Calculated properties

HfCu2Au2 (R-3m) was studied in r²SCAN, where its reflectance at 450 nm equals 47 %, its reflectance at 550 nm equals 45 %, its reflectance at 633 nm equals 47 % and its reflectance at 650 nm equals 47 %. RbAs2S4 (P-1) was studied in r2SCAN+rVV10, where its ΔHf equals -0.51 eV/atom. Ca2Au15Sb2 (R-3m) was studied in r²SCAN, where its resistivity–mean free path product along the worst axis equals 28.0 ×10⁻¹⁶ Ω m². Within r²SCAN, LiHf(CO3)(PO4) (Pmn21) is found to have a ΔHf of -2.53 eV/atom. MnPd4Sn (C2/m) was studied in r²SCAN, where its Drude plasma energy ħΩ_p equals 4.67 eV, its square root of the mean-square Fermi velocity equals 6.33 ×10⁵ m/s, its ρλ equals 14.9 ×10⁻¹⁶ Ω m², its ħω_p,min equals 4.01 eV, its Drude plasma energy (maximum over directions) equals 5.12 eV and its best-axis ρλ equals 12.7 ×10⁻¹⁶ Ω m². Within r2SCAN+U, V2SiO5 (Fddd) is found to have a bulk modulus B of 200 GPa. SnBi3 (Pmmn) was studied in r2SCAN+rVV10, where its Im ε_inter at ħω = 3 eV equals 6.2 and its Im ε_inter at ħω = 5 eV equals 3.0. CaLaGe (P-62m) was studied in r²SCAN, where its density of states at the Fermi level equals 0.21 per eV per atom.